First-principles data

r²SCAN+rVV10 gives ZnSnSbP (Cc) a lattice thermal conductivity along the a axis at room temperature from the Boltzmann transport equation with r2SCAN of 13.44 W/mK, a lattice contribution to the thermal conductivity along b at room temperature (Boltzmann transport, r2SCAN meta-GGA) of 13.20 W/mK, a c-axis κ_lat at room temperature from first-principles Boltzmann transport (r²SCAN) of 13.46 W/mK, a MFP below which phonons contribute 50% of κ_lat at room temperature (r²SCAN, BTE) of 182.6 nm, an isotropic average of the lattice thermal conductivity tensor at room temperature without isotopic disorder (phonon Boltzmann equation, r2SCAN meta-GGA) of 14.11 W/mK and a proportion of heat-carrying phonon scattering due to four-phonon interactions in an r2SCAN BTE calculation at room temperature of 12.8 %.